formula  case  functional  remark  result
antipolar o-ZrO2 (Pbca) containing 6.25% La and 6.25% Ga on a cation basis plus compensating V_O on 3.12% of the O sublattice  σ = 0, single SQS configuration, Zr28La2Ga2O62  HSE06 on r²SCAN+rVV10 geometries  not checked against measurements  computed E_g (counting any defect levels) 5.19 eV
low-density amorphous structure of InGaZnO4 at 4.75 grams per cubic centimetre  In atom (bonded to 5 O; 2.84 Å from the defect) at an O vacancy (charge +2; the missing O was bonded to 2 In and 1 Ga; nearest metals Ga at 2.0 Å, In at 2.4 Å, Zn at 2.8 Å, Ga at 2.8 Å and In at 2.8 Å)  r2SCAN meta-GGA  not checked against measurements; a learned potential made the glass; includes a lasting rearrangement of the glass; without the cell's charged background, about 0.2 eV higher per unit of positive charge; with the core hole its sign may differ  initial-state In 1s core-level binding energy shift relative to the In average in the defect-free film 0.38 eV; In 1s binding energy shift in the initial-state approximation, relative to the same atom without the defect 0.59 eV